{"formula": "LiSb3O4F2", "sg": "Amm2", "xc": "GGA-PBEsol", "lowest optical phonon frequency at Γ (imaginary shown as negative) [1/cm]": -109.3, "direction-averaged optical dielectric constant": 4.244, "orientationally averaged refractive index in the long-wavelength limit": 2.060}
{"formula": "GeC", "sg": "P42/mnm", "xc": "GGA-PBEsol", "lowest optical phonon frequency at Γ (imaginary shown as negative) [1/cm]": 74.31, "mean κ_lat (T = 300 K) [W/(m K)]": 208.5, "κL perpendicular to c at 300 K [W/(m K)]": 182.2, "lattice thermal conductivity parallel to c (300 K) [W/(m K)]": 261.0, "orientation-averaged phonon thermal conductivity at 300 K for isotopically pure material [W/(m K)]": 312.1}
{"formula": "Ga6InP7", "sg": "R3m", "case": "(0001)-plane biaxial strain: -1%", "xc": "r2SCAN meta-GGA", "lowest optical phonon frequency at Γ (imaginary shown as negative) [1/cm]": 41.78}
{"formula": "BiCu3S4", "sg": "P-43m", "xc": "GGA-PBEsol", "lowest optical phonon frequency at Γ (imaginary shown as negative) [1/cm]": 51.91}
{"formula": "Ta2BiInO8", "sg": "P-1", "case": "(001)-plane biaxial strain: +1.6%", "xc": "MACE-MPA-0 (machine-learned potential)", "lowest optical phonon frequency at Γ (imaginary shown as negative) [1/cm]": 49.24}
{"formula": "HgAg2SiS4", "sg": "Pmn21", "xc": "r2SCAN meta-GGA", "lowest optical phonon frequency at Γ (imaginary shown as negative) [1/cm]": 22.75}
{"formula": "SnPt2Ca2", "sg": "Immm", "xc": "HSE12", "lowest optical phonon frequency at Γ (imaginary shown as negative) [1/cm]": 81.07}
{"formula": "Nb5Al", "sg": "Cmmm", "case": "at 7.5 GPa", "xc": "GGA-PBEsol", "lowest optical phonon frequency at Γ (imaginary shown as negative) [1/cm]": 109.7}
{"formula": "CuAuPd", "sg": "I4mm", "xc": "EAM (force field)", "remark": "doubtful: it relaxed to a cell whose proportions differ from the given one's by over 8%", "lowest optical phonon frequency at Γ (imaginary shown as negative) [1/cm]": 98.16}
{"formula": "SnZnLi2STe3", "sg": "Cm", "xc": "r2SCAN meta-GGA", "lowest optical phonon frequency at Γ (imaginary shown as negative) [1/cm]": 53.93}
{"formula": "fluorite CaF2", "case": "(110)-plane biaxial strain: +1%", "measured": "unstrained CaF2 (Fm-3m): thermal conductivity = 10 W/(m K) (300 K)", "xc": "r2SCAN meta-GGA", "lowest optical phonon frequency at Γ (imaginary shown as negative) [1/cm]": 245.2, "mean κ_lat (T = 300 K) [W/(m K)]": 9.555, "orientation-averaged phonon thermal conductivity at 300 K for isotopically pure material [W/(m K)]": 9.604}
{"formula": "Pb2Cu2ScCa", "sg": "P-3m1", "case": "(0001)-plane biaxial strain: +1%", "xc": "GGA-PBEsol", "lowest optical phonon frequency at Γ (imaginary shown as negative) [1/cm]": 61.27}